Q: What does r²SCAN give for an O atom (bonded to 3 In; 3.18 Å from the defect) at an O vacancy (charge 0; the missing O was bonded to 2 In, 1 Ga and 1 Zn; nearest metals Zn at 1.8 Å, Ga at 1.9 Å, In at 2.6 Å, In at 2.6 Å and Ga at 3.3 Å) in InGaZnO4 (amorphous, low density, 4.75 g/cm³) (remark: not checked against measurements; a learned potential made the glass; with the core hole its sign may differ)?
A: The initial-state O 1s binding-energy shift (relative to its element's mean in the defect-free film) is 0.13 eV and the initial-state O 1s binding-energy shift (relative to the same atom without the defect) is 0.20 eV.

Q: What does r²SCAN give for an O atom (bonded to 1 In, 1 Ga and 1 Zn; to 1 In, 1 Ga and 2 Zn without the defect; 3.25 Å from the defect) at interstitial H (charge -1; as a hydroxyl; nearest metals Ga at 2.4 Å, In at 2.6 Å, Zn at 2.9 Å, Ga at 3.1 Å and Ga at 3.3 Å) in amorphous indium gallium zinc oxide with an atomic ratio of In:Ga:Zn = 1:1:2 (remark: not checked against measurements; a learned potential made the glass; metals trap two of the electrons, and in HSE06 such forms are almost never as stable as charge +1; includes a lasting rearrangement of the glass; without the cell's charged background, about 0.2 eV higher per unit of positive charge; with the core hole its sign may differ)?
A: The initial-state O 1s binding-energy shift (relative to its element's mean in the defect-free film) is -0.06 eV and the initial-state O 1s binding-energy shift (relative to the same atom without the defect) is -0.43 eV.